First-principles data

the aqueous equilibrium [Cu(C3H4N2)(H2O)2]⁺ + C3H4N2 ⇌ [Cu(C3H4N2)2]⁺ + 2 H2O, ligand, in any protonation state: imidazole / ωB97M-V/C-PCM//B3LYP-D4 with no outer waters (remark: the same calculation in ωB97M-V/SMD missed its lab check) / log10 of the binding constant at 25 °C 8.3
AP-stacked bilayer HfS2 along the sliding path from AbC AcB to AbC BaC, biaxial strain ε = -4%, site order: bottom to top, uppercase = anion / r²SCAN+rVV10 (remark: not checked against measurements) / peak interlayer shear stress 262 MPa / 2D elastic constant C11 of one layer 114.1 N/m / 2D elastic constant C12 of one layer 27.3 N/m
ZnF2(110), ligand transfer F* + Al(CH3)3 → CH3* + AlF(CH3)2, which hands CH3 to a top Zn atom (originally bonded to 5 F), 1.65 nm² cell / ωB97M-V//r²SCAN+rVV10 (remark: not checked against measurements) / adsorption energy before reaction (negative if bound) -1.68 eV / reaction energy (from the separated reactants to the separated products) 0.17 eV
reaction 52 TiAl(s) + Al(CH3CH(CH2)CH3)3(g) → 53/2 TiAl2(s) + 27/2 TiH2(s) + 12 TiC(s) / rev-vdW-DF2 (remark: this method missed its lab check, putting depositions too far uphill) / electronic reaction energy -31.44 eV / reaction free energy with each gas at 1 bar (200 °C) -30.11 eV / reaction free energy with each gas at 1 bar (300 °C) -29.37 eV / reaction free energy with each gas at 1 bar (400 °C) -28.67 eV
F at the Σ9 (114)[1-10] symmetric tilt grain boundary in bcc Mo, interstitial, 2.37 solute atoms per nm² / PBEsol + Landauer transport (remark: the same calculation in r2SCAN missed its lab check on pure metals' clean boundaries) / specific resistance added to the clean boundary's 0.106 fΩ m² / specific resistance 0.947 fΩ m² / mean electron reflection probability 54.5 % / Landauer conductance per area 0.5757 ×10¹⁵ S/m²
IrF⁺ formation from gas-phase IrF2 (e⁻ + IrF2 → IrF⁺ + F + 2e⁻) / r²SCAN-D4//ωB97X-D3(BJ) (remark: not checked against measurements) / thermochemical threshold energy at 0 K 14.26 eV
the intermediate in the aqueous cleavage of the Si-N bond of Si(OH)2-NH in the ring Si(OH)2NH(SiH2NH)3 (a cluster model of silicon nitride) by H3PO4, 3 further explicit waters, etchant at 1 mol/L, associative path; at this point: adduct / B3LYP-D4/C-PCM / Si-N distance (bond to the leaving group) 2.001 Å
wurtzite AlN (space group P63mc), vacancy of Al next to a vacancy of N, charge +3, spin 3/2, about Cs symmetry, nucleus: N with 3 Al at 1.88 to 1.90 Å, with the most spin, mean of 3 alike / DD-PBE0 on HSE06 geometries (remark: a state with opposed spins is lower; the ground state is unsure) / isotropic ¹⁴N hyperfine coupling a 8.44 MHz / axial ¹⁴N hyperfine coupling b (A∥ = a + 2b) 12.6 MHz / quadrupole coupling eQVzz/h of ¹⁴N 5.80 MHz / net spin on the atom (in its Voronoi cell) 0.855 electrons
ordered Sc0.125Al0.875N (space group Cm, monoclinic), B_i center, ordered alloy / HSE (remark: a lower state may be missing; the host's gap may be too narrow; this method missed its lab check) / transition level above valence band (+3/+2) 2.49 eV / transition level below conduction band (+3/+2) 2.89 eV / transition level above valence band (+2/+1) 2.97 eV / transition level below conduction band (+2/+1) 2.40 eV / transition level above valence band (+1/-1) 4.44 eV / transition level below conduction band (+1/-1) 0.94 eV
the gas-phase reaction MoOF4 + Si(OOH)(OSiH3)3 → Mo(OOSi(OSiH3)3)(OH)F4, second reactant: a molecular model of a hydroperoxide; surface modeled: silica / PW6B95-D3(BJ)//ωB97X-D3(BJ) (remark: not checked against measurements; another of the model's groups binds in the highest saddle, which may lie too low) / activation enthalpy at 298 K (from separated reactants, singlet path) 71.8 kJ/mol
non-crystalline In–Ga–Zn oxide with [In]:[Ga]:[Zn] = 2:3:1, O atom (bonded to 2 In and 1 Ga; 2.61 Å from the defect) at interstitial H (charge -1; as H on metal; nearest metals Ga at 1.6 Å, Zn at 1.7 Å, Ga at 2.5 Å, Ga at 3.0 Å and In at 3.0 Å) / r²SCAN (remark: such values missed their lab check; a learned potential made the glass; usually not the lowest form at this charge; includes a lasting rearrangement of the glass) / quadrupole coupling C_Q of ¹⁷O 5.17 MHz / field-gradient asymmetry η 0.33
an SnS-type monolayer of SnSe, at +4% strain along the armchair axis with the other axis held, in a form with the polar displacement turned along the zigzag axis, on the polar form's lattice / r²SCAN (remark: not checked against measurements) / energy relative to the polar form 266.14 meV per 4-atom cell